{"compound": "Ru4Sc3V", "space_group": "#123", "system": "zirconium substituting for scandium (14-fold site), 1 of 12 replaced", "method": "PET-OMAD-S (machine-learned potential)", "substitutional energy [eV]": -0.25}
{"compound": "(110) half-Heusler AsIrTi surface", "space_group": "#216", "system": "film thickness 10.4 Å", "method": "HISS+SOC", "electron affinity (EA) [eV]": 3.92}
{"compound": "Hf3O8V", "space_group": "#12", "system": "neutral oxygen vacancy (site 3 of 3), 36-atom simulation cell", "method": "TASK", "total magnetic moment per cell [μ_B]": 5, "maximum site-projected spin moment [μ_B]": 1.903}
{"compound": "TiSnPt2Se8", "space_group": "C2/m", "system": "neutral Pt-on-Se antisite (site 3 of 4), 24-atom cell", "method": "hybrid DFT (HSE06)", "DOS within ~0.4 eV of EF [states/eV per atom]": 0.190}
{"compound": "ordered Ti0.25Hf0.75Se2", "space_group": "#10", "method": "r2SCAN+D3(BJ)", "mass density [g/cc]": 6.918, "mean distance to the closest neighbouring atom [Å]": 2.623, "lattice parameter a [Å]": 6.405, "lattice constant b [Å]": 3.701, "c [Å]": 12.30, "angle β between the conventional lattice vectors a and c [degrees]": 90.02}
{"compound": "F8Ni2SrZn", "space_group": "#65", "system": "sulfur substituting for fluorine (next to 2 Ni and 1 Zn), 1 of 32 replaced", "method": "r2SCAN+rVV10", "total magnetic moment per cell [μ_B]": 17, "maximum site-projected spin moment [μ_B]": 1.761}
{"compound": "(100) Nb2Si2Ta surface", "space_group": "#127", "system": "film thickness 13.4 Å", "method": "r2SCAN+SOC", "E_vac − EF [eV]": 4.28}
{"compound": "(110) AlNiP surface", "space_group": "#216", "system": "film thickness 7.7 Å", "method": "DFT (LDA)", "remark": "doubtful: it includes the strain energy of another functional's geometry", "surface energy per unit area [J/m^2]": 1.42}